First-principles data

According to optB88-vdW, trigonal WZrS3Te (P3m1) has a volume of 22.5 Å³ per atom.